formula; symmetry; method; K0 [GPa]
Ba3CaTe4; P4/mmm, No. 123; PET-OMAD-S+D3(BJ) (machine-learned potential); 37
Al2SiS; I-42d, No. 122; DFT (LDA); 72
Sc3Zn2Sn; P4/mmm; DFT-PBEsol; 80
BaMgAg2Al2; P-3m1, No. 164; DFT-HSE06; 49
Ta2NbW5; Pmm2, No. 25; PET-OMAD-S (machine-learned potential); 250
ZrIn2Ga; I4/mmm, No. 139; PET-MAD-S 1.6 (machine-learned potential); 82
RuPd3; Pm-3m, No. 221; DFT-PBEsol; 237
KNa7Se4; P-43m, No. 215; PET-OMAD-S (machine-learned potential); 23